Sr3RhSn3 (C2/m) was studied in r2SCAN, where its N(E_F) divided by the mean N(E) on the fuller side equals 0.754 and its fuller-side mean DOS ⟨N(E)⟩ equals 0.69 per eV per atom.